rock-salt PbSe (space group Fm-3m), +4.5% shear strain between [110] and [001]; LDA; total energy per atom referenced to zero strain 2.535 meV per atom; shear stress σs 0.729 GPa
Ti4RuPd (space group P4/mmm), -3% biaxial strain in (001), no Poisson relaxation; PET-MAD-S 1.6 (machine-learned potential); total energy per atom referenced to zero strain 27.17 meV per atom; half-trace of the in-plane stress tensor (compression negative) -9.712 GPa